Task: estimate the RPBE//rev-vdW-DF2 result for the cyclic surface species cyclo[C(CCH2)CHCHCHCH] on the mixed aluminum/iridium-terminated IrAl(110) face (remark: the same calculation in rev-vdW-DF2 missed its lab check on binding energies).
Answer: Gibbs adsorption energy within the harmonic approximation at 200 °C and 10 Pa 0.27 eV, Gibbs adsorption energy within the harmonic approximation at 300 °C and 10 Pa 0.59 eV and Gibbs adsorption energy within the harmonic approximation at 400 °C and 10 Pa 0.91 eV

Q: What does r2SCAN+rVV10//rev-vdW-DF2 give for F adatom on Si-terminated tetragonal MoSi2(112) (remark: the same calculation in rev-vdW-DF2 missed its lab check on binding energies)?
A: The Gibbs adsorption energy within the harmonic approximation at 200 °C and 10 Pa is -4.53 eV, the Gibbs adsorption energy within the harmonic approximation at 300 °C and 10 Pa is -4.32 eV and the Gibbs adsorption energy within the harmonic approximation at 400 °C and 10 Pa is -4.11 eV.

Task: estimate the RPBE//rev-vdW-DF2 result for MoOCl2 on β-Mo2N(001) with both Mo and N atoms in the terminating layer (remark: the same calculation in rev-vdW-DF2 missed its lab check on binding energies; some starts fell apart, so it may be short-lived).
Answer: Gibbs adsorption energy within the harmonic approximation at 200 °C and 10 Pa -1.73 eV, Gibbs adsorption energy within the harmonic approximation at 300 °C and 10 Pa -1.43 eV and Gibbs adsorption energy within the harmonic approximation at 400 °C and 10 Pa -1.13 eV

Task: estimate the r2SCAN+rVV10//rev-vdW-DF2 result for CH2NH adspecies on the Si-terminated (011) surface of PtSi (cell axes b < a < c) (remark: the same calculation in rev-vdW-DF2 missed its lab check on binding energies).
Answer: Gibbs adsorption energy within the harmonic approximation at 200 °C and 10 Pa -1.04 eV, Gibbs adsorption energy within the harmonic approximation at 300 °C and 10 Pa -0.78 eV and Gibbs adsorption energy within the harmonic approximation at 400 °C and 10 Pa -0.52 eV